* Sr4Ca4Sn3Ge in Pm: DFT (PBEsol) excess enthalpy over a mechanical mixture of Pnma SrCaSn and Pnma SrCaGe 4.811 meV atom⁻¹